Crystal & Symmetry & System & Theory & Remark & Result \\
\hline
HCl adsorbed on a β-Si$_{3}$N$_{4}$(0001) surface terminated with 6.0 NH$_{2}$ nm⁻² and 6.0 NH nm⁻² & - & coverage 0.67 per nm², intact & RPA@PBEsol//r²SCAN+rVV10 & not checked against measurements; at best metastable, as a reacted form is lower in r2SCAN+rVV10 & adsorption energy (negative if bound) -0.09 eV \\
ferroelectric orthorhombic HfO$_{2}$ & - & N$_\text{O}$ center, charge 0, spin 1/2, on the O site with 3 Hf at a mean 2.10 Å, about C1 symmetry & PBEsol on HSE06 geometries & the electron may be partly the host's own & total hafnium spin population 0.00 electrons; total nitrogen spin population 0.76 electrons; total oxygen spin population 0.24 electrons \\
the gas-phase dissociative ionization e⁻ + BCl(NH3) → BCl⁺ + NH3 + 2 e⁻ & - & - & r²SCAN-D4//ωB97X-D3(BJ) & not checked against measurements & thermodynamic energy threshold E$_{thr}$ at 0 K 9.90 eV \\
orthorhombic Sb$_{2}$Se$_{3}$ & #62 & Y$_\text{Sb}$ center, on the 4c site with 6 Se neighbours at a mean 2.95 Å & r²SCAN+rVV10 & - & net atomic charge of Y from Bader analysis, defect charge state +2 1.95 e; net atomic charge of Y from Bader analysis, defect charge state 0 1.95 e; net atomic charge of Y from Bader analysis, defect charge state -2 1.92 e \\
reaction of SiH$_{3}$N(CH$_{3}$)$_{2}$ with HCl to form SiH$_{2}$ClN(CH$_{3}$)$_{2}$ and H$_{2}$ in the gas phase & - & - & ωB97M-V//ωB97X-D3(BJ) & - & reaction enthalpy ΔH$_{r}$ (298 K) -102.1 kJ mol⁻¹; ΔG$_{rxn}$ (100 °C, 1 bar) -90.6 kJ mol⁻¹; ΔG$_{rxn}$ (200 °C, 1 bar) -87.4 kJ mol⁻¹; ΔG$_{rxn}$ (300 °C, 1 bar) -84.4 kJ mol⁻¹; ΔG$_{rxn}$ (400 °C, 1 bar) -81.5 kJ mol⁻¹ \\
Co_Mo+V_S defect complex in free-standing 2H-MoS$_{2}$ single layer & - & - & DFT-HSE06 & a hybrid suits the metal reservoir poorly; a lower bound, as the guest's own compounds aren't counted; not checked against measurements & E$_{form}$ (neutral, Mo-rich, hcp Co reservoir) 4.07 eV; E$_{form}$ (neutral, S-rich, hcp Co reservoir) 2.61 eV \\
Ru(0001) surface with a 1/4 ML p(2×2) oxygen adlayer in hcp hollow sites & - & Cl atom (in a molecule with no bond to the surface; bonded to 2 F) of intact adsorbed ClF3, coverage 0.99 per nm² & r²SCAN ΔSCF on r²SCAN+rVV10 geometries & not checked against measurements; partly dissociated, with a bond stretched by over 18%; at best metastable, as a reacted form is lower & initial-state contribution to ΔCEBE(Cl 2p3/2) w.r.t. Cl bonded to 3 F in an isolated ClF$_{3}$ molecule, with the work function φ of the adsorbate-free slab added -0.94 eV \\
HfSiO4 & I41/amd & S on O's site & DFT-HSE06 & the host's gap may be too narrow & (4+/2+) charge transition level above the VBM 1.36 eV; (4+/2+) charge transition level below the CBM 5.85 eV; (2+/0) charge transition level above the VBM 1.77 eV; (2+/0) charge transition level below the CBM 5.44 eV; (0/2-) charge transition level above the VBM 6.11 eV; (0/2-) charge transition level below the CBM 1.10 eV \\
gas-phase reaction AlI2 → AlI + I & - & - & a collision-limit estimate on r²SCAN-D4//PBE0-D3(BJ) & not checked against measurements & upper limit of log10 k∞ (k∞ in s⁻¹) at 200 °C -5.9; upper limit of log10 k∞ (k∞ in s⁻¹) at 300 °C -2.3; upper limit of log10 k∞ (k∞ in s⁻¹) at 400 °C 0.3 \\
RuCp2 adsorbed on amorphous Al2O3 with 7.2 OH per nm² & - & coverage 0.90 per nm², intact & RPA@PBEsol//r²SCAN+rVV10 & not checked against measurements; one small patch, and a learned potential made the glass; the surface is metastable, as it has a lower form & adsorption energy (negative if bound) -0.57 eV \\
low-density non-crystalline InGaZnO$_{4}$ (mass density 4.75 g/cm³) & - & O atom (neighbours Ga at 1.84 Å (which has 4 O), In at 2.17 Å (5 O), In at 2.27 Å (4 O); 3.09 Å from the defect) at an O vacancy (charge +1; the missing O was bonded to 3 In and 1 Ga; nearest metals In at 2.0 Å, In at 2.3 Å, In at 2.5 Å, Ga at 2.7 Å and Zn at 3.5 Å) & HSE06 on r²SCAN geometries & a learned potential made the glass; this form is never the stable one in HSE06 & s contribution to the local spin moment in the PAW sphere 0.010 electrons; p contribution to the atom's net spin in its projector augmented-wave (PAW) sphere 0.054 electrons \\
an isolated pair of neutral B and Br atoms & - & lowest electronic state found, relative to the separate atoms & scalar-relativistic LDA & not checked against measurements & energy relative to the separated atoms at R = 0.9 Å 55.63 eV; energy relative to the separated atoms at R = 1 Å 33.24 eV; energy relative to the separated atoms at R = 1.1 Å 18.46 eV; energy relative to the separated atoms at R = 1.2 Å 8.905 eV; energy relative to the separated atoms at R = 1.3 Å 2.862 eV; energy relative to the separated atoms at R = 1.4 Å -0.878 eV \\
dication [TiCl(H$_{2}$O)$_{5}$]²⁺ in water & - & octahedral, doublet & B3LYP-D4/C-PCM with 12 explicit outer waters & - & average first-shell Ti–Cl distance 2.337 Å; Ti–water bond distance (avg.) 2.095 Å; number of H-bonds donated to outer-shell waters 10; total number of HBs accepted from the outer solvating waters 0.00 \\
O_i point defect near the interface of a-Al$_{2}$O$_{3}$ on a-InGaZn$_{4}$O$_{7}$ & - & 5.4 Å into the amorphous Al2O3 from interface 2, bonded to 1 O at charge +2, bonded to 4 Al at charge -2 & DFT-HSE06 & one site in one model; a metastable level; not converged with the cell's size; its depth differs with its charge; this method missed its lab check; includes rebonding & optical (vertical) transition level ε$_{opt}$(-1→-2) with respect to the valence band maximum of amorphous InGaZn$_{4}$O$_{7}$ 3.31 eV; relaxation energy after the vertical transition from charge -1 to -2 2.10 eV; configuration-coordinate difference ΔQ between the -1 and -2 charge states 8.2 amu^½ Å \\
Pca2₁ Hf$_{0.5}$Zr$_{0.5}$O$_{2}$ & - & clamped to the polar phase's (001) plane at +1% biaxial strain, in its own lowest orientation, one quasi-random Hf16Zr16O64 cell & HSE06 on r²SCAN+rVV10 geometries & not checked against measurements & calculated VBM–CBM gap 5.69 eV \\
Ti$_{3}$P & #86 & - & RPBE//rev-vdW-DF2 & not checked against measurements & enthalpy of formation at 298 K from solid Ti and black phosphorus (harmonic approximation) -0.849 eV/atom \\